Simulation summary

According to r²SCAN+rVV10, the reaction O-H* + AlH3(NMe3) → O-AlH2(NMe3)* + H2 (first ligand exchange) on (101)-oriented alpha-cristobalite SiO2 with a silanol number of 4.9 OH/nm2 (all single silanols) (cell area 1.63 nm²) has a theoretical electronic gap of the thin slab model with its surface states prior to the reaction step of 6.71 eV and a theoretical thin-slab Eg including surface states after reaction and desorption of any gaseous byproduct of 6.01 eV.